Simulation summary

When the reaction Ge-O + NH3 → Ge-NH2 + H-O of one molecule with one Ge-O bond in GeO$_{2}$ (amorphous) (at one 1.76 Å bond picked for a low product, with the attacked Ge bonded to 4 O, and the leaving O to 2 Ge at an angle of 142° to the bond) is calculated with rev-vdW-DF2 on r2SCAN+rVV10 geometries (remark: not checked against measurements; a learned potential made the glass), the energy of the unreacted molecule adjacent to the bond vs. the isolated molecule and guest-free glass is -0.70 eV.

When an O atom (bonded to 1 In, 1 Ga and 2 Zn; 3.31 Å from the defect) at interstitial H (charge -1; as a hydroxyl; nearest metals Ga at 2.5 Å, In at 2.7 Å, In at 3.0 Å, Ga at 3.1 Å and Zn at 3.1 Å) in amorphous In-Ga-Zn oxide (In:Ga:Zn = 1:2:1) is calculated with HSE06 on r2SCAN geometries (remark: such values missed their lab check; a learned potential made the glass; it may ionize in a larger cell; metals trap two of the electrons, and in HSE06 such forms are almost never as stable as charge +1), the NQCC C_Q for ¹⁷O is -0.93 MHz.

We ran r2SCAN on HSE06 geometries on a defect pair of Hf-site Al and Hf-site Zr in baddeleyite-type hafnium oxide (charge 0, spin 1/2, about C1 symmetry, nucleus: Hf with 7 O at 2.02 to 2.29 Å, 2.29 Å from the atom with the most spin) (remark: a lower, rearranged state exists) and found that its Voronoi spin population of the atom is -0.011 electrons.

We ran harmonic transition-state theory on rev-vdW-DF2 on the reaction Ni(dmap)2* → Ni(CH3N(CH3)CH2C(CH3)O)(dmap)* + H* on Al-terminated NiAl(100) (dmap: 1-dimethylamino-2-propoxide) (remark: this method missed its lab check on barriers; the barrier may be too low, as DFT didn't follow the whole path) and found that its log10 of the reactive sticking probability at 300 °C is 0.0.